Computed values

| Formula | Space group | Case | Functional | Remark | Result |
|---|---|---|---|---|---|
| Zr-Ta-Hf compound ZrTaHf₂ | Fm-3m | - | PET-OMAD-S (machine-learned potential) | - | lowest optical phonon at the zone centre (negative if imaginary) 45.59 cm⁻¹ |
| Sb₂Se₂Te | R-3m | under +1.5% shear between [11-20] and [0001] | HSE06+D3 | - | lowest optical phonon at the zone centre (negative if imaginary) 44.96 cm⁻¹ |
| Mg₃AsClI₂ | Pm | - | PET-OMAD-S+D3(BJ) (machine-learned potential) | - | formation energy -1.1 eV per atom |
| Cd2SeO | P-4m2 | - | PET-OMat-S (machine-learned potential) | doubtful: the cell and its end members may not have kept one structure | energy of mixing from CdSe and CdO in the F-43m structure 91.74 meV/atom |
| ZnAlB4 | Immm | - | r2SCAN meta-GGA | - | density 4.305 g/cm³; mean distance to the nearest neighbour 1.960 Å; lattice constant a 3.025 Å; lattice constant b 5.237 Å; lattice constant c 6.604 Å; mean distance from the Zn site to its 12 nearest neighbours 2.406 Å |
| SnLi₂GeSe₃S | Cm | - | r2SCAN meta-GGA | - | static dielectric constant 23 |
| MgB₂SiO₆ | R-3 | - | r2SCAN meta-GGA | - | computed band gap 6.7 eV |
| cadmium zinc telluride Cd₃Zn₄Te₇ | R3m | - | Stillinger-Weber (force field) | - | bulk modulus 49 GPa |
| Al₂NP | Pmc2₁ | -3% equibiaxial strain in (010) | r2SCAN meta-GGA | - | energy relative to the unstrained cell 21.71 meV/atom; mean in-plane stress, positive in tension -7.919 GPa |
| rubidium lithium iridium bromide Rb₂LiIrBr₆ | P-3m1 | -2.4% equibiaxial strain in (11-20) | rev-vdW-DF2 | - | energy relative to the unstrained cell 3.829 meV/atom; mean in-plane stress, positive in tension -0.882 GPa |
| calcium dioxide | Cmcm | - | TM | - | computed band gap 2.3 eV |
| MgAl2TiO6 | R3 | -2.4% uniaxial strain along [0001] | rigid-ion Morse (force field) | without LO-TO splitting | highest zone-center phonon 872 cm⁻¹ |
| ScIn3N4 | P-43m | - | r2SCAN meta-GGA | - | lowest optical phonon at the zone centre (negative if imaginary) 118.2 cm⁻¹ |
| CaCs₂GeCl₆ | Fm-3m | - | r2SCAN meta-GGA | - | hole mass (harmonic mean over directions) 1.091 m_e |
| TiW2Pt | Ama2 | - | PET-OMAD-S (machine-learned potential) | - | formation energy -0.3 eV per atom |
| calcium lanthanum gallium silicide CaLaGaSi | Amm2 | - | DFT (PBEsol) | - | volume 25 Å³ per atom |
| MgSc2Au | P4/mmm | - | r2SCAN meta-GGA | - | formation energy -0.5 eV per atom |
| Nb₆CN₅ | P-6m2 | - | PET-OMat-S (machine-learned potential) | - | formation energy -1.0 eV per atom |
| iridium rhodium silicide Ir₅RhSi₄ | C2/m | +1.2% equibiaxial strain in (001) | r2SCAN meta-GGA | - | density of states within about 0.2 eV of the Fermi level 0.216 states/eV per atom; energy relative to the unstrained cell 6.553 meV/atom; mean in-plane stress, positive in tension 6.109 GPa |
| Mo-Ni-Al compound MoNiAl₂ | P4/mmm | - | DFT (PBEsol) | - | volume 13 Å³ per atom |
| Co-Ni-In compound Co₂NiIn₂ | R3m | - | r2SCAN meta-GGA | - | density of states within about 0.2 eV of the Fermi level 0.615 states/eV per atom; spin polarisation near the Fermi level -56.64 %; largest spin moment on one atom 1.850 μB |
| Sc-La compound ScLa₂ | I4/mmm | - | r2SCAN meta-GGA | doubtful | mean Fermi velocity 2.617 10⁵ m/s |
| GaAlAuAgSe₄ | I-4 | - | HSE06 hybrid DFT | - | electron effective mass 0.11 electron masses |
| strontium lanthanum oxide Sr₃La₄O₉ | R32 | cell parameters taken from Ba₃La₄O₉ | HSE06 hybrid DFT | - | computed band gap 4.4 eV |